Computed values

monoclinic RbScV₂O₇ [P2/c] by PBE+U => E_form -2.72 eV/atom